Computed values

At the r²SCAN level, PtCuPS2 (Cmc2_1) shows a lattice constant a of 3.684 Å, a unit-cell edge length b of 15.71 Å and a c of 5.734 Å.